compound, case, method, breaking Ir-F bond distance at the TS [Å], "imaginary frequency of the transition state (magnitude, rigid slab) [cm-1]", transition-state net Bader charge of the adsorbate [e], change in forward activation energy on including zero-point energy [eV]
the reaction IrF6* → IrF5* + F* on Ir(111) precovered with 7.8 O per nm², 1.03 nm² cell, rev-vdW-DF2, 2.68, 98, -1.28, 0.00